Simulation summary

Calculations on AlBP₂ (#156) with WC (remark: doubtful: it includes the strain energy of another functional's geometry) yield a ΔHf of -0.22 eV atom⁻¹.
Experimentally, CdSnO3 (phase not stated) has a bulk modulus of 185 GPa. Calculations on cadmium metastannate (#8) with MACE-MPA-0 (machine-learned potential) yield an incompressibility of 120 GPa.
With PBE+D3, we obtain for sulfurous anhydride (#26) a theoretical direct band gap of 4.205 eV.
In experiments on unstrained ZnS (2H, P63mc), the band gap is 3.91 eV (2 K, gap at Gamma). With GW (G0W0@PBE), we obtain for wurtzite zinc monosulfide (#186) (+3.6% shear, axes [112̄0] and [11̄00]) a theoretical direct band gap of 3.130 eV.
Calculations on HfSiCSn (R3m) (at 3 GPa) with PBE yield a DOS within ~0.2 eV of EF of 0.400 states/eV per atom.
Calculations on Pt3Zn3Bi2 (Pmm2) with r²SCAN yield a DOS within ~0.2 eV of EF of 0.366 states/eV per atom.
With PBEsol, we obtain for ordered CdS₀.₅Se₀.₅ (#115) (+2.4% shear, axes [100] and [001]) a lowest zone-center optical phonon frequency (negative if imaginary) of 46.66 1/cm.
With PBE, we obtain for ordered Ni₂Ge₀.₅Si₀.₅ (#187) (P = 2.5 GPa) an atomic volume of 11.4 Å3/atom.
With r²SCAN, we obtain for Ga2LuAlO6 (R3) (-2% uniaxial strain along [0001]) a directionally averaged hole effective mass (harmonic mean) of 2.127 mₑ.
With PBE, we obtain for Sm₂Cr₃Ge₅ (#15) an atomic volume of 18.3 Å3/atom.
Calculations on Al3BN4 (P-43m) with PBE yield a lattice constant a of 4.218 angstrom, a mass per unit volume of 3.269 g cm⁻³ and a mean nearest-neighbor separation of 1.746 angstrom.
Calculations on TaNbC2 (P-6m2) with PBEsol yield a ΔHf of -0.59 eV atom⁻¹.